DFT results

When a surface Ti atom (bonded to 5 N, and to O of the adsorbate; 0.1 Å below the adsorbate-free surface's top heavy atom; one of 3 alike) beside intact adsorbed Si(OEt)4 on TiN(100) (clean surface) (θ = 0.86 nm⁻²) is calculated with RPBE ΔSCF on r²SCAN+rVV10 geometries (remark: its lab check passed, but had no case like this), the E<sub>B</sub>(Ti 2p3/2) − E<sub>B</sub>(substrate Ti 2p3/2) is 0.12 eV.